DFT results

With r2SCAN meta-GGA, we obtain for interstitial H near the interface of SiO2 on Si(001) under 1.5% biaxial compression (8.3 Å deep in the Si from interface 1, bonds to 2 Si at charge +1 vs. 1 Si at charge -1) (remark: one site in one model; shallow levels aren't counted) a stable charge with the Fermi level at the VBM of Si of 1 e and a stable charge with the Fermi level at the CBM of Si of -1 e.